VN in I4$_1$md, No. 109, substitutional Pb on the vanadium site, 1 out of 18; r²SCAN; substitution energy: 9.24 eV
Sr2MgPt2Sn3 in Cm, Bi substituting for Sn (site 3 of 3), 1 in 12; GGA-PBEsol; substitution energy: 0.50 eV